Compound & Space group & Case & Theory & Remark & Surface formation energy [J m⁻²] & observed \\
\hline
IrMnO$_{4}$(101) & I4$_{1}$md & - & DFT-r2SCAN & may be polar & 1.9 & - \\
MgCu2-type Al$_{2}$Sr(211) & - & - & DFT-r2SCAN & - & 0.8 & - \\
AgBi5S8 & F-43m & (110) surface & DFT-r2SCAN & - & 0.4 & - \\
NdFeRu & Imma & (101) surface & DFT-r2SCAN & - & 1.5 & - \\
Ge5Si11 & P1 & (012) surface & DFT-r2SCAN & may be polar & 1.4 & - \\
OsTiGe(231) & Ima2 & - & DFT-r2SCAN & - & 1.9 & - \\
Ca$_{3}$Si$_{4}$(0001) & P6$_{3}$/m & - & DFT-r2SCAN & - & 0.9 & - \\
Hf$_{3}$LaN$_{4}$(0001) & P6$_{3}$/mmc & - & DFT-r2SCAN & - & 1.5 & - \\
CoMn(110) & Pm$\bar{3}$m & - & DFT-r2SCAN & - & 2.4 & - \\
potassium iodide(110) & Fm$\bar{3}$m & - & DFT-r2SCAN & - & 0.2 & KI (Fm-3m): surface energy 0.139 J/m² ((001) face, extrapolated to 0 K, cleavage or contact angle) \\
yttrium orthoscandate(112) & Pnma & - & DFT-r2SCAN & - & 1.4 & - \\
Al$_{2}$CoFe(112) & P4/mmm & - & DFT-r2SCAN & - & 2.3 & - \\
ReTi$_{2}$B$_{2}$(111) & P4/mbm & - & DFT-r2SCAN & - & 3.6 & - \\
Rh$_{4}$SiAs$_{3}$(011) & Pm & - & DFT-r2SCAN & - & 1.1 & - \\
Mn$_{4}$Lu$_{3}$Ge$_{4}$(015) & Immm & - & DFT-r2SCAN & - & 1.5 & - \\
strontium dihydroxide(101) & Pnma & - & DFT-r2SCAN & - & 0.3 & - \\
chalcopyrite zinc germanium diarsenide(110) & - & - & DFT-r2SCAN & - & 0.7 & - \\
Ag$_{2}$BaO$_{2}$(100) & I4$_{1}$/amd & - & DFT-r2SCAN & may be polar & 0.7 & - \\
CaBaP$_{4}$O$_{12}$(012) & P2$_{1}$/c & - & r2SCAN+rVV10 & - & 0.7 & - \\
Na4Mg(SCN)6 & P-31c & (10-12) surface & DFT-r2SCAN & perhaps lowered by a distortion & 0.3 & - \\
Fe(C$_{4}$H$_{8}$O$_{2}$)Cl$_{2}$·2H$_{2}$O(001) & P2$_{1}$/c & - & r2SCAN+rVV10 & - & 0.3 & - \\
Cu$_{2}$TeS(103) & P$\bar{4}$m2 & - & DFT-r2SCAN & - & 0.4 & - \\
Bi$_{3}$CuZr$_{5}$(0001) & P6$_{3}$/mcm & - & DFT-r2SCAN & - & 1.3 & - \\
MgHgCd2Se4 & I-42m & (110) surface & r2SCAN+rVV10 & - & 0.5 & - \\